r2SCAN+rVV10 run on Ba4AsI5 (space group C2/m, #12) finished: formation energy = -1.91 eV per atom